Compound, System, Theory, Remark, Thermodynamic energy threshold E_thr at 0 K [eV]
the gas-phase ion-pair formation e⁻ + YCp2(SH) → YCp(SH)⁺ + Cp⁻ + e⁻, -, B2GP-PLYP-D3(BJ)//ωB97X-D3(BJ), not checked against measurements, 8.43
gas-phase dissociative ionization e⁻ + Zr(NCO)(NMe2)3 → Zr(NCO)(NMe2)2⁺ + NMe2 + 2 e⁻, -, r2SCAN-D4//ωB97X-D3(BJ), not checked against measurements, 9.48
gas-phase electron-impact dissociative ionization e + AlH2(NiPr2) → AlH(NiPr2)⁺ + H + 2e, -, CCSD(T)//ωB97X-D3(BJ), not checked against measurements, 9.53
the gas-phase ion-pair formation e⁻ + ZrCl4(CO) → ZrCl4⁻ + CO⁺ + e⁻, -, CCSD(T)//ωB97X-D3(BJ), not checked against measurements, 12.65
the gas-phase dissociative ionization e⁻ + CoCp(CO)(NMe3) → Co(CO)(NMe3) + Cp⁺ + 2 e⁻, -, ωB97M-V//ωB97X-D3(BJ), not checked against measurements; a ground state's spin is unsure, 11.28
gas-phase ion-pair formation e⁻ + TiCl3(SMe) → TiCl3⁻ + SMe⁺ (rearranged) + e⁻, -, r2SCAN-D4//ωB97X-D3(BJ), not checked against measurements, 9.05
the gas-phase ion-pair formation e⁻ + SiCl2(thf) → SiCl(thf)⁺ + Cl⁻ + e⁻, thf: tetrahydrofuran, CCSD(T)//ωB97X-D3(BJ), not checked against measurements, 6.48
gas-phase dissociative ionization e⁻ + Co(MeCp)(chd) → Co(MeCp)⁺ + chd + 2 e⁻, "chd: 1,3-cyclohexadiene", B2GP-PLYP-D3(BJ)//ωB97X-D3(BJ), not checked against measurements; the double hybrid and the other functionals disagree, 10.55
gas-phase dissociative ionization e⁻ + SiCl3(OSiMe3) → SiCl2(OSiMe3)⁺ + Cl + 2 e⁻, -, CCSD(T)//ωB97X-D3(BJ), not checked against measurements, 11.79
the gas-phase dissociative electron attachment e⁻ + YH(tBu)2 → YH(tBu) + tBu⁻, -, ωB97M-V//ωB97X-D3(BJ), not checked against measurements, 2.68
gas-phase dissociative electron attachment e⁻ + NbCl5(OMe2) → NbCl4(OMe2)⁻ + Cl, -, r2SCAN-D4//ωB97X-D3(BJ), not checked against measurements, 1.04
the gas-phase dissociative electron attachment e⁻ + Ni(Me-amd)2 → Ni(Me-amd) + Me-amd⁻, "Me-amd: N,N'-dimethylacetamidinato", r2SCAN-D4//ωB97X-D3(BJ), not checked against measurements, 2.29
gas-phase dissociative electron attachment e⁻ + Cu(nacnac)(OH2) → Cu(OH2) + nacnac⁻, "nacnac: N,N'-dimethyl-2,4-pentanediiminato", r2SCAN-D4//ωB97X-D3(BJ), not checked against measurements, 2.05
gas-phase dissociative ionization e⁻ + AlCl2(iPr-amd) → AlCl2 + iPr-amd⁺ (rearranged) + 2 e⁻, "iPr-amd: N,N'-diisopropylacetamidinato", ωB97M-V//ωB97X-D3(BJ), not checked against measurements, 11.03
the gas-phase ion-pair formation e⁻ + Ga(OH)(Me-amd)2 → Ga(OH)(Me-amd)⁺ + Me-amd⁻ + e⁻, "Me-amd: N,N'-dimethylacetamidinato", r2SCAN-D4//ωB97X-D3(BJ), not checked against measurements, 7.76
gas-phase ion-pair formation e⁻ + PtCl2(cod) → PtCl(cod)⁺ + Cl⁻ + e⁻, "cod: 1,5-cyclooctadiene", PBE0-D3(BJ)//ωB97X-D3(BJ), not checked against measurements, 6.79